DFT results

According to DFT (PBEsol), the Mn-Ni-In-Ga compound Mn3Ni6InGa2 [P-3m1, #164] ((0001)-plane biaxial strain: +1.2%) has a density of states within about 0.4 eV of the Fermi level of 0.695 states/eV per atom, a spin polarisation near the Fermi level of -28.11 % and a largest spin moment on one atom of 3.463 μB. At the DFT-LDA level, TaWNbAsP2 [Cm] shows a density of states within about 0.4 eV of the Fermi level of 0.317 states/eV per atom. According to revPBE, the vanadium cobalt nickel silicide VCo2NiSi2 [P2_1/m, #11] (uniaxial [001] strain of +1%, laterally clamped) has a density of states within about 0.4 eV of the Fermi level of 0.875 states/eV per atom. At the rev-vdW-DF2 level, Ge3Bi2Te6 [R3m, #160] ((0001)-plane biaxial strain: -1.6%) shows a density of states within about 0.4 eV of the Fermi level of 0.203 states/eV per atom, an energy relative to the unstrained cell of 3.208 meV/atom and a mean in-plane stress, positive in tension of -0.922 GPa.